crystal, space group, system, functional, remark, result
cubic GaAl3P4, "P-43m, no. 215", "Cr_Al defect, alloy with an ordered atomic arrangement", DD-RSH-CAM, this method missed its lab check on levels, emission width at 300 K (electron capture at charge 0) 0.29 eV
Zn4SeS3, P-43m, "Bi on Zn's site, an ordered alloy", HSE06, -, emission width at 300 K (hole capture at charge 0) 0.43 eV